DFT results

Calculations on SrAg3S3 [#148] with DFT-r2SCAN yield a free-carrier plasma frequency of 2.04 eV, a r.m.s. Fermi speed of 2.24 ×10⁵ m/s, a ρ·λ of 28.8 ×10⁻¹⁶ Ω m², a minimum plasma energy ħω_p of 1.30 eV, a largest principal value of ωp of 2.32 eV and a best-axis ρλ of 22.5 ×10⁻¹⁶ Ω m². With DFT-r2SCAN, we obtain for Y4Ir3Cu [#123] a free-carrier plasma frequency of 4.68 eV, a r.m.s. Fermi speed of 5.89 ×10⁵ m/s, a ρ·λ of 14.4 ×10⁻¹⁶ Ω m², a minimum plasma energy ħω_p of 4.51 eV, a largest principal value of ωp of 4.77 eV and a best-axis ρλ of 13.7 ×10⁻¹⁶ Ω m². Calculations on V4P2N [#55] with DFT-r2SCAN yield a free-carrier plasma frequency of 2.69 eV, a r.m.s. Fermi speed of 2.33 ×10⁵ m/s, a ρ·λ of 16.8 ×10⁻¹⁶ Ω m², a minimum plasma energy ħω_p of 2.57 eV, a largest principal value of ωp of 2.79 eV and a best-axis ρλ of 15.0 ×10⁻¹⁶ Ω m². Calculations on Ca3Au2As [#164] with DFT-r2SCAN yield a free-carrier plasma frequency of 3.80 eV, a r.m.s. Fermi speed of 5.81 ×10⁵ m/s, a ρ·λ of 21.7 ×10⁻¹⁶ Ω m², a minimum plasma energy ħω_p of 3.65 eV, a largest principal value of ωp of 3.87 eV and a best-axis ρλ of 21.0 ×10⁻¹⁶ Ω m². Calculations on BaSrSb2 [#8] with r2SCAN+rVV10 yield a free-carrier plasma frequency of 1.02 eV, a r.m.s. Fermi speed of 3.47 ×10⁵ m/s, a ρ·λ of 184 ×10⁻¹⁶ Ω m², a minimum plasma energy ħω_p of 0.65 eV, a largest principal value of ωp of 1.25 eV and a best-axis ρλ of 140 ×10⁻¹⁶ Ω m². Calculations on Ag2ZnAl [#25] with DFT-r2SCAN yield a free-carrier plasma frequency of 7.69 eV, a r.m.s. Fermi speed of 11.8 ×10⁵ m/s, a ρ·λ of 10.2 ×10⁻¹⁶ Ω m², a minimum plasma energy ħω_p of 7.19 eV, a largest principal value of ωp of 8.34 eV and a best-axis ρλ of 8.87 ×10⁻¹⁶ Ω m². With DFT-r2SCAN, we obtain for Lu2OsPd [P4/mmm] a free-carrier plasma frequency of 4.01 eV, a r.m.s. Fermi speed of 6.46 ×10⁵ m/s, a ρ·λ of 21.6 ×10⁻¹⁶ Ω m², a minimum plasma energy ħω_p of 3.42 eV, a largest principal value of ωp of 4.99 eV and a best-axis ρλ of 13.4 ×10⁻¹⁶ Ω m². With DFT-r2SCAN, we obtain for Mg2Bi [I4/mmm] a free-carrier plasma frequency of 3.31 eV, a r.m.s. Fermi speed of 7.10 ×10⁵ m/s, a ρ·λ of 33.4 ×10⁻¹⁶ Ω m², a minimum plasma energy ħω_p of 2.84 eV, a largest principal value of ωp of 3.52 eV and a best-axis ρλ of 31.4 ×10⁻¹⁶ Ω m². With DFT-r2SCAN, we obtain for AgZn3Ga3 [#176] a free-carrier plasma frequency of 7.92 eV, a r.m.s. Fermi speed of 11.3 ×10⁵ m/s, a ρ·λ of 9.36 ×10⁻¹⁶ Ω m², a minimum plasma energy ħω_p of 7.09 eV, a largest principal value of ωp of 9.38 eV and a best-axis ρλ of 6.84 ×10⁻¹⁶ Ω m². With DFT-r2SCAN, we obtain for Y2AuAl [P4/mmm] a free-carrier plasma frequency of 4.39 eV, a r.m.s. Fermi speed of 5.20 ×10⁵ m/s, a ρ·λ of 14.0 ×10⁻¹⁶ Ω m², a minimum plasma energy ħω_p of 4.34 eV, a largest principal value of ωp of 4.50 eV and a best-axis ρλ of 13.6 ×10⁻¹⁶ Ω m². With DFT-r2SCAN, we obtain for V5Ge3C [#193] a free-carrier plasma frequency of 1.79 eV, a r.m.s. Fermi speed of 1.65 ×10⁵ m/s, a ρ·λ of 27.8 ×10⁻¹⁶ Ω m², a minimum plasma energy ħω_p of 1.70 eV, a largest principal value of ωp of 1.95 eV and a best-axis ρλ of 23.4 ×10⁻¹⁶ Ω m². With DFT-r2SCAN, we obtain for Nb2Ru5AlSi2 [#127] a free-carrier plasma frequency of 2.70 eV, a r.m.s. Fermi speed of 3.89 ×10⁵ m/s, a ρ·λ of 28.7 ×10⁻¹⁶ Ω m², a minimum plasma energy ħω_p of 1.43 eV, a largest principal value of ωp of 4.22 eV and a best-axis ρλ of 12.9 ×10⁻¹⁶ Ω m². With DFT-r2SCAN, we obtain for CaCu3Se3 [R-3] a free-carrier plasma frequency of 2.30 eV, a r.m.s. Fermi speed of 2.67 ×10⁵ m/s, a ρ·λ of 27.2 ×10⁻¹⁶ Ω m², a minimum plasma energy ħω_p of 1.83 eV, a largest principal value of ωp of 2.51 eV and a best-axis ρλ of 23.0 ×10⁻¹⁶ Ω m². Calculations on ScNiRhGa [#216] with DFT-r2SCAN yield a free-carrier plasma frequency of 4.92 eV, a r.m.s. Fermi speed of 4.53 ×10⁵ m/s, a ρ·λ of 10.3 ×10⁻¹⁶ Ω m² and a spin polarization P of the electric current of 43 %. With DFT-r2SCAN, we obtain for Mg4Ag [#166] a free-carrier plasma frequency of 7.17 eV, a r.m.s. Fermi speed of 10.5 ×10⁵ m/s, a ρ·λ of 10.7 ×10⁻¹⁶ Ω m², a minimum plasma energy ħω_p of 7.04 eV, a largest principal value of ωp of 7.44 eV and a best-axis ρλ of 10.6 ×10⁻¹⁶ Ω m². With DFT-r2SCAN, we obtain for La2Zn3Sn6 [#63] a free-carrier plasma frequency of 3.28 eV, a r.m.s. Fermi speed of 6.45 ×10⁵ m/s, a ρ·λ of 32.3 ×10⁻¹⁶ Ω m², a minimum plasma energy ħω_p of 1.54 eV, a largest principal value of ωp of 3.94 eV and a best-axis ρλ of 23.1 ×10⁻¹⁶ Ω m².